DFT results

Si(111), with one CH3 on each top Si atom, one impact of a neutral 50 eV Ar atom, incident along the normal, on a line that passes 1.03 Å from H 2.3 Å above the top and 1.30 Å from H 2.3 Å above the top, slab at 0 K, depths below the host's highest atom, negative above it / r2SCAN molecular dynamics (remark: one trajectory, not a mean) / projectile d_NN (t = 0.8 fs) 2.96 angstrom / projectile d_NN (t = 5 fs) 2.37 angstrom / projectile d_NN (t = 9.2 fs) 1.86 angstrom / projectile d_NN (t = 13.5 fs) 1.64 angstrom / projectile d_NN (t = 18 fs) 1.53 angstrom / projectile d_NN (t = 22.7 fs) 1.71 angstrom
silanol-bearing (4.9 single SiOH per nm²) α-cristobalite SiO₂(101) given 2.5 HCl per nm², one impact of a neutral 25 eV Ar atom, incident along the normal, on a line that passes 1.64 Å from O 0.3 Å below the top and 1.97 Å from H at the top, slab at 0 K, depths below the host's highest atom, negative above it / r2SCAN molecular dynamics (remark: one trajectory, not a mean) / projectile d_NN (t = 1.2 fs) 3.30 angstrom / projectile d_NN (t = 7.1 fs) 2.98 angstrom / projectile d_NN (t = 13 fs) 2.79 angstrom / projectile d_NN (t = 18.9 fs) 2.75 angstrom / projectile d_NN (t = 24.9 fs) 2.38 angstrom / projectile d_NN (t = 30.8 fs) 2.05 angstrom
bare W(110) surface, one impact of a neutral 50 eV Ar atom, incident angle 55° (0° = normal), undeflected path 1.26 Å from one W and 1.01 Å from a second, both in the top layer, sample at 0 K, depths referenced to the topmost host atom, negative outward / r2SCAN molecular dynamics (remark: one trajectory, not a mean) / projectile d_NN (t = 74.8 fs) 4.61 angstrom
bare (0001) surface of β-Si₃N₄ in a reconstructed form, one impact of a neutral 50 eV Ar atom, normal incidence, aimed at a point 0.1 Å from the middle of the widest gap between the top atoms, trajectory passing 0.24 Å from N 1.7 Å below the top and 1.54 Å from Si 1.9 Å below the top, slab at 0 K, depth measured down from the host's highest atom, negative above it / r2SCAN molecular dynamics (remark: one trajectory, not a mean) / projectile d_NN (t = 38.7 fs) 2.24 angstrom / projectile d_NN (t = 83.9 fs) 2.32 angstrom / projectile d_NN (t = 150.9 fs) 2.49 angstrom / projectile d_NN (t = 201.3 fs) 2.63 angstrom / projectile d_NN (t = 229.1 fs) 3.35 angstrom
initially bare TiN(100), after 11.2 exchanges per nm² of N for 2 O, one impact of a neutral 25 eV Ar atom, incident along the normal, on a line that passes 1.72 Å from O 0.4 Å above the top and 1.61 Å from O 0.2 Å above the top, slab at 0 K, depths below the host's highest atom, negative above it / r2SCAN molecular dynamics (remark: one trajectory, not a mean) / projectile d_NN (t = 40 fs) 2.19 angstrom / projectile d_NN (t = 53.8 fs) 2.24 angstrom / projectile d_NN (t = 72.6 fs) 2.23 angstrom / projectile d_NN (t = 97.9 fs) 2.39 angstrom / projectile d_NN (t = 134.8 fs) 3.18 angstrom / projectile d_NN (t = 151.6 fs) 3.55 angstrom
ML WSe₂, one impact of a neutral 5 eV H atom, normal incidence, on a line 0.51 Å from Se at the top and 1.48 Å from W 1.7 Å below the top, slab at 0 K, depth measured down from the highest host atom, negative above it / r2SCAN molecular dynamics (remark: one trajectory, not a mean) / projectile d_NN (t = 11.4 fs) 1.88 angstrom / projectile d_NN (t = 13.5 fs) 1.81 angstrom / projectile d_NN (t = 17.6 fs) 1.80 angstrom / projectile d_NN (t = 21.7 fs) 2.54 angstrom / projectile d_NN (t = 25.8 fs) 2.94 angstrom / projectile d_NN (t = 29.9 fs) 3.23 angstrom
initially bare monoclinic HfO2(-111), after adding 5.3 HF per nm², one impact of a neutral 25 eV Ar atom, incident along the normal, on a line that passes 1.68 Å from H 0.8 Å below the top and 1.51 Å from O 1.7 Å below the top, slab at 0 K, depths below the host's highest atom, negative above it / r2SCAN molecular dynamics (remark: one trajectory, not a mean) / projectile d_NN (t = 1.2 fs) 3.13 angstrom / projectile d_NN (t = 7.1 fs) 2.60 angstrom / projectile d_NN (t = 13 fs) 2.14 angstrom / projectile d_NN (t = 18.9 fs) 1.89 angstrom / projectile d_NN (t = 26.2 fs) 1.82 angstrom / projectile d_NN (t = 31.7 fs) 1.60 angstrom
clean Ge(100) (p(2×2), buckled dimers), one impact of a neutral 15 eV Ar atom, normal incidence, aimed 0.1 Å from the topmost Ge atom, impact parameters 0.10 Å to top-layer Ge and 1.87 Å to Ge lying 1.6 Å below the top, slab temperature 0 K, depth measured from the topmost host atom (negative above it) / r2SCAN molecular dynamics (remark: one trajectory, not a mean) / projectile d_NN (t = 76.1 fs) 3.81 angstrom
slab of Si₀.₅Ge₀.₅(100)-(2×1) with one Cl at each end of every surface dimer, one impact of a neutral 5 eV H atom, perpendicular incidence, path 0.53 Å from Cl lying 2.0 Å above the top and 1.22 Å from Ge lying at the top itself, slab temperature 0 K, depths referenced to the highest host atom, positive downward / r2SCAN molecular dynamics (remark: one trajectory, not a mean) / projectile d_NN (t = 0.3 fs) 2.96 angstrom / projectile d_NN (t = 2.3 fs) 2.34 angstrom / projectile d_NN (t = 4.4 fs) 1.73 angstrom / projectile d_NN (t = 6.4 fs) 1.15 angstrom / projectile d_NN (t = 7.5 fs) 0.98 angstrom / projectile d_NN (t = 9.3 fs) 1.26 angstrom
Cl/Cu(111) with 9.1 Cl per nm² added to the bare surface, one impact of a neutral 15 eV Ar atom, normal impact, in-plane distance from the aim point 0.84 Å for Cl (height 1.6 Å) and 0.17 Å for Cu (depth 0.4 Å), sample at 0 K, depths referenced to the topmost host atom, negative outward / r2SCAN molecular dynamics (remark: one trajectory, not a mean) / projectile d_NN (t = 1.3 fs) 3.69 angstrom / projectile d_NN (t = 8.9 fs) 3.06 angstrom / projectile d_NN (t = 16.6 fs) 2.45 angstrom / projectile d_NN (t = 24.9 fs) 1.95 angstrom / projectile d_NN (t = 31.1 fs) 1.86 angstrom / projectile d_NN (t = 38.7 fs) 2.14 angstrom